RPBE predicts that PrCo₂As₂ (I4/mmm) (compare: mixture) (remark: 4f moments left out) has a largest atomic magnetic moment calculated with the RPBE functional of 0.83 μ_B.